When LaZnIn (C2/m) is calculated with r²SCAN, the mean density of states in a window of roughly ±0.4 eV centred on E$_{F}$ is 0.578 states/eV per atom, the G$_{H}$ is 37.00 GPa, the E$_{VRH}$ is 90.59 GPa, the ν$_{VRH}$ is 0.224, the polycrystalline longitudinal sound velocity is 3.872 km/s and the aggregate shear-wave velocity V$_{S}$ is 2.308 km/s.